We ran RPBE//rev-vdW-DF2 on the reaction CHC(O)O* + O* → CC(O)O* + OH* on Ru(10-15) and found that its reaction barrier referenced to the separately adsorbed reactants is 1.65 eV.
We ran RPBE//rev-vdW-DF2 on the reaction TiHF3* + H* → TiF3* + H2* on Al-terminated Al3Ti(110) (remark: the saddle is only one stage's, and another may be higher; DFT didn't follow the whole path) and found that its reaction barrier referenced to the separately adsorbed reactants is 0.74 eV.